LAK with a full core hole on r2SCAN geometries run on amorphous InGaZnO4 of low density (5.24 g/cm³), O atom (neighbours Zn at 1.93 Å (which has 3 O), In at 2.11 Å (5 O), In at 2.14 Å (5 O); 3.42 Å from the defect) at an O vacancy (charge +2; the missing O was bonded to 2 Ga and 1 Zn; nearest metals Ga at 2.2 Å, Zn at 2.3 Å, Ga at 2.6 Å, Zn at 3.0 Å and Ga at 3.3 Å), 1 eV broadening, energy scale calibrated to ZnO's measured peak (remark: not checked against measurements; a learned potential made the glass; the structure isn't a minimum in HSE06; includes a lasting rearrangement of the glass) finished: O K-edge XAS peak cross-section (1st of 4 peaks) = 0.84 Mb, oxygen K-edge photoabsorption cross section at peak 2 of 4 = 0.57 Mb, σ_peak (O K-edge XAS, peak 3 of 4) = 0.69 Mb, O K-edge XAS peak cross-section (peak 4 of 4) = 0.56 Mb